DFT results

Calculations on orthorhombic AlZn5Ag6 (Cmmm, no. 65) with r²SCAN yield a reflectance at a wavelength of 450 nm of 61 %, a reflectance at a wavelength of 550 nm of 58 %, a reflectance at a wavelength of 633 nm of 57 % and a reflectance at a wavelength of 650 nm of 60 %.
With r2SCAN+rVV10, we obtain for ilmenite SnTiO3 an electron band mass of 1.90 mₑ.
With r²SCAN, we obtain for trigonal Be2MgAs2 (P-3m1, no. 164) a bulk modulus B0 of 82 GPa.
Calculations on Tl2Co(H2P2O7)2·2H2O (P-1) with r2SCAN+U yield a 6s orbital population per Tl atom (occupied states) of 2.0, an occupied Tl 6s band center relative to the valence band maximum of -2.72 eV, a 6p orbital population per Tl atom (occupied states) of 0.4, an occupied Tl 6p band center relative to the valence band maximum of -3.74 eV, a 3d orbital population per Co atom (occupied states) of 7.2 and an occupied Co 3d band center relative to the valence band maximum of -2.00 eV.
With r²SCAN, we obtain for cubic AlPtRuMg (F-43m, no. 216) an ε2 at 0.5 eV excluding the intraband (Drude) term of 28, an ε2 at 0.75 eV excluding the intraband (Drude) term of 15, an ε2 at 1 eV excluding the intraband (Drude) term of 11, an ε2 at 1.25 eV excluding the intraband (Drude) term of 9.9, an ε2 at 1.5 eV excluding the intraband (Drude) term of 13 and an ε2 at 2 eV excluding the intraband (Drude) term of 17.
With r2SCAN+U, we obtain for Sr3V5O12 (I41/acd) a saturation magnetization of 0.32 T.
Calculations on tetragonal Cu2SrSe2 (I4/mmm, no. 139) with r²SCAN yield a first-neighbor distance r(Cu–Se) of 2.50 Å and a first-neighbor distance r(Sr–Se) of 3.26 Å.
With r²SCAN, we obtain for orthorhombic Nd2SiO4Se (Pbcm, no. 57) a 4p orbital population per Se atom (occupied states) of 4.8 and an occupied Se 4p band center relative to the valence band maximum of -1.48 eV.
With r²SCAN, we obtain for orthorhombic PtCa3Sr (Cmmm, no. 65) an average Bader volume of Sr of 33.2 Å3, an average Bader volume of Ca of 28.0 Å3 and an average Bader volume of Pt of 53.3 Å3.
With r2SCAN+rVV10, we obtain for orthorhombic SnZnBa2Te5 (Cmc21, no. 36) a density of 5.83 g cm⁻³.
Calculations on monoclinic Zn2Sr3Si4 (C2/m, no. 12) with r²SCAN yield an elastic stiffness constant C11 of 105 GPa, an elastic stiffness constant C12 of 29.3 GPa, an elastic stiffness constant C13 of 31.3 GPa, an elastic stiffness constant C22 of 133 GPa, an elastic stiffness constant C23 of 32.1 GPa and an elastic stiffness constant C33 of 123 GPa.
With r²SCAN, we obtain for the Mössbauer signal from 99Ru nuclei in orthorhombic CuRuCa (Imma, no. 74) a δIS (Ru, rel. to Ru metal) of 0.10 mm/s, a Mössbauer quadrupole coupling of ruthenium of 1.25 mm/s, a Vzz(Ru) of 16.1 ×10²¹ V/m² and an asymmetry parameter of the electric field gradient at Ru of 0.07.